Simulation summary

We ran PBE+D3 on BiAuH$_{2}$F$_{2}$ (space group R3m, no. 160) and found that its lowest zone-center optical phonon frequency (negative if imaginary) is -507.3 cm^-1.

When L12 ThRh$_{3}$ is calculated with SevenNet-0 (machine-learned potential), the lowest zone-center optical phonon frequency (negative if imaginary) is 85.46 cm^-1.

When ordered Sr$_{0.5}$Ca$_{0.5}$F$_{2}$ (space group R$\bar{3}$m, no. 166) is calculated with GGA-PBEsol, the lowest zone-center optical phonon frequency (negative if imaginary) is 115.4 cm^-1, the mean electronic dielectric constant ε$_{∞}$ is 2.301, the long-wavelength index of refraction (isotropic average) is 1.517 and the double refraction (n$_{e}$ − n$_{o}$) is 0.000.

When In$_{2}$Al$_{3}$P$_{2}$As$_{3}$ (space group R3m, no. 160) is calculated with r²SCAN, the lowest zone-center optical phonon frequency (negative if imaginary) is 42.24 cm^-1.